Formula	Space group	System	Theory	Remark	Isotropic ²⁹Si hyperfine coupling a [MHz]	Axial ²⁹Si hyperfine coupling b (A∥ = a + 2b) [MHz]
diamond cubic Si	Fd-3m	Au on Si's site next to interstitial Mn, charge -1, spin 5/2, about C3v symmetry, nucleus: Si with 4 Si at 2.32 to 2.44 Å and 1 Mn at 2.50 Å, 2.5 Å from the atom with the most spin, mean of 3 alike	r2SCAN on HSE06 geometries	sensitive to the k-mesh; the isotropic part lacks core polarization	2.15	1.28
4H-SiC	P63mc	Sc on Si's site, 4H polytype, charge 0, spin 1/2, on the quasi-cubic site of Si, about Cs symmetry, nucleus: Si with 4 C at 1.86 to 1.89 Å, 4.5 Å from the atom with the most spin, mean of 2 alike	r2SCAN on HSE06 geometries	rough, as it's sensitive to the k-mesh; the isotropic part lacks core polarization	0.71	-2.42
beta-silicon nitride	#176	interstitial Ir atom, charge 0, spin 1/2, about C1 symmetry, nucleus: Si with 4 N at 1.73 to 1.75 Å, 3.18 Å from the atom with the most spin	r2SCAN on HSE06 geometries	the isotropic part lacks core polarization	1.42	-0.45